First-principles data

crystal; symmetry; case; theory; result; measured
AlIn₂Sb₃; Pmmn; -; HSE06; density of states within about 0.4 eV of the Fermi energy 0.266 states/eV per atom; -
cotunnite hafnium dioxide; -; (010)-oriented surface, 9.9-Å-thick slab; r2SCAN+rVV10; EA 3.2 eV; HfO2 (phase not stated): electron affinity 2.7 eV